{"formula": "gaseous Ru(C2H4)(CO)", "case": "name: carbonyl(ethylene)ruthenium", "xc": "ωB97X-D3(BJ)", "remark": "a ground state's spin is unsure", "Hirshfeld atomic charge of Ru [e]": 0.34, "ethylene ligand charge (Hirshfeld) [e]": -0.18, "CO ligand charge (Hirshfeld) [e]": -0.16}
{"formula": "gaseous Ru(CO)(N2)", "case": "name: carbonyl(dinitrogen)ruthenium", "xc": "ωB97X-D3(BJ)", "Hirshfeld atomic charge of Ru [e]": 0.14, "CO ligand charge (Hirshfeld) [e]": -0.15, "Hirshfeld charge on the dinitrogen ligand [e]": 0.01, "Hirshfeld spin density on Ru": 1.96, "Hirshfeld spin population on the carbonyl ligand": 0.02, "Hirshfeld spin population on the dinitrogen ligand": 0.02}